Calculated properties

Q: What does RPBE give for a (110)-oriented surface of Na-Pb compound Na15Pb4 [I-43d, cubic] (remark: relaxed again to a volume 10% larger than its try's)?
A: The nitrogen adsorption energy calculated with the RPBE functional is 1.38 eV.

Q: What does RPBE give for a (10-10)-oriented Hf3SiN2 surface [P6_3/mmc, hexagonal]?
A: The nitrogen adsorption energy calculated with the RPBE functional is -1.40 eV.

Q: What does RPBE give for a (110)-oriented half-Heusler NbCoSb surface [F-43m, cubic]?
A: The nitrogen adsorption energy calculated with the RPBE functional is -1.11 eV.

Task: estimate the RPBE result for a (210)-oriented surface of hafnium chromium silicide (HfCrSi) [Pnma, orthorhombic].
Answer: nitrogen adsorption energy calculated with the RPBE functional -1.75 eV